{"formula": "CeRuPO", "sg": "P4/nmm", "xc": "r²SCAN+rVV10", "remark": "doubtful: the average over energy may be far from the value at the Fermi level itself, and can even change the other way", "density of states within about 0.2 eV of the Fermi energy [states/eV per atom]": 0.636, "near-E_F spin polarization [%]": 71.25}
{"formula": "WVS4", "case": "freestanding sheet, in-plane strain: +1.5%, biaxial", "xc": "WC", "density of states within about 0.2 eV of the Fermi energy [states/eV per atom]": 0.479}